Computed values

Task: estimate the PBEsol on HSE06 geometries result for Agᵢ in 4H-SiC (4H polytype, charge 0, spin 1/2, about Cs symmetry, nucleus: C with 3 Si at 1.77 to 1.85 Å and 1 Ag at 2.00 Å, 3.34 Å from the atom with the most spin) (remark: this charge is never the stable one).
Answer: isotropic ¹³C hyperfine coupling constant 5.33 MHz, b(¹³C) (where A∥ = a + 2b) 6.79 MHz and atomic spin population (Voronoi partitioning) 0.066 electrons

Q: What does HSE give for the Be_C–Be_C complex in cubic diamond (C) (charge +1, spin 1/2, about Cs symmetry, nucleus: C with 4 C at 1.51 to 1.56 Å, 1.51 Å from the atom with the most spin)?
A: The isotropic ¹³C hyperfine coupling constant is -11.7 MHz, the b(¹³C) (where A∥ = a + 2b) is 1.40 MHz, the atomic spin population (Voronoi partitioning) is 0.000 electrons, the site-projected net spin of s character (PAW sphere) is -0.002 electrons and the p-orbital spin population in the atom's PAW sphere is -0.003 electrons.